Computed values

Task: estimate the DD-RSH-CAM result for an In-for-Ti substitution (InTi) in anatase TiO2 (#141) (remark: a further charge may be stable; this method missed its lab check).
Answer: maximum stable charge state, q_max 3 e and lowest thermodynamically stable charge state -1 e

Task: estimate the r²SCAN+rVV10 with HSE06 band edges result for a Li-for-As substitution (LiAs) in alpha-As2Te3 (Wyckoff position 4i, 3-fold coordinated by Te, average bond length 2.67 Å) (remark: a further charge may be stable; this method missed its lab check).
Answer: maximum stable charge state, q_max 0.00 e and lowest thermodynamically stable charge state -2 e

Task: estimate the r²SCAN with HSE06 band edges result for a Re-for-Mg substitution (ReMg) in MgZn3Se4 (#215) (chemically ordered alloy) (remark: a charge may not be stable).
Answer: maximum stable charge state, q_max 3 e

Q: What does DD-RSH-CAM give for an Er-for-Cd substitution (ErCd) in cadmoselite (CdSe) (remark: a further charge may be stable; this method missed its lab check)?
A: The maximum stable charge state, q_max is 1 e and the lowest thermodynamically stable charge state is 0.00 e.

Q: What does DD-RSH-CAM give for Pd at an interstitial site (Pd_i) in Al8SbAs7 (#216) (chemically ordered alloy) (remark: a lower state may be missing; this method missed its lab check)?
A: The maximum stable charge state, q_max is 1 e and the lowest thermodynamically stable charge state is 0.00 e.

Q: What does DD-RSH-CAM give for Pt at an interstitial site (Pt_i) in InAl7N8 (#8) (chemically ordered alloy) (remark: a further charge may be stable; a lower state may be missing; this method missed its lab check)?
A: The maximum stable charge state, q_max is 4 e and the lowest thermodynamically stable charge state is 0.00 e.

Q: What does r²SCAN+rVV10 with HSE06 band edges give for a Co-for-Bi substitution (CoBi) in BiSbTe3 (#10) (chemically ordered alloy) (remark: a further charge may be stable; this method missed its lab check)?
A: The maximum stable charge state, q_max is 0.00 e.

Task: estimate the DFT-HSE06 result for a Sr-for-Mg substitution (SrMg) in MgAl2O4 spinel (#227) (remark: a charge may not be stable).
Answer: maximum stable charge state, q_max 2 e

Task: estimate the DFT-HSE06 result for Ti at an interstitial site (Ti_i) in Zn4SeS3 (#215) (chemically ordered alloy) (remark: a lower state may be missing; a charge may not be stable; a further charge may be stable; this method missed its lab check).
Answer: maximum stable charge state, q_max 3 e

Q: What does DD-RSH-CAM give for a Sr-for-Al substitution (SrAl) in CuAu-I GaAlAs2 (chemically ordered alloy) (remark: a lower state may be missing; a charge may not be stable; a further charge may be stable; this method missed its lab check)?
A: The maximum stable charge state, q_max is 1 e.

Q: What does DFT-HSE06 give for Ru on Ga's site in luzonite Ga3AlAs4 (P-43m) (an ordered alloy)?
A: The maximum stable charge state, q_max is 1 e.

Q: What does r²SCAN with HSE06 band edges give for a Na-for-Al substitution (NaAl) in InAl3As4 (#215) (chemically ordered alloy)?
A: The maximum stable charge state, q_max is 0.00 e and the lowest thermodynamically stable charge state is -2 e.